DFT results

vanadium in place of an zirconium atom in amorphous Ni50Zr50, mean value over the sites sampled by RPBE on r²SCAN geometries (remark: not checked against measurements; a learned potential made the glass; only 1 site gave a value; sites were chosen for an easy hop of the host's atom) => binding energy to a neighbouring Zr vacancy (positive if they attract) -0.12 eV, barrier to hop into a neighbouring Zr vacancy 0.64 eV
Sn on Zr's site in amorphous Cu50Zr50, mean over sites by RPBE on r²SCAN geometries (remark: not checked against measurements; a learned potential made the glass; only 1 site gave a value; sites were chosen for an easy hop of the host's atom) => binding energy to a neighbouring Zr vacancy (positive if they attract) 0.05 eV, barrier to hop into a neighbouring Zr vacancy 0.44 eV
Nb atom occupying an Zr site in amorphous ZrB2, mean value over the sites sampled by RPBE on r²SCAN geometries (remark: not checked against measurements; a learned potential made the glass; sites were chosen for an easy hop of the host's atom) => binding energy to a neighbouring Zr vacancy (positive if they attract) -0.06 eV, barrier to hop into a neighbouring Zr vacancy 1.96 eV, activation energy of the vacancy hop relative to Zr's own (barrier difference less binding) 0.69 eV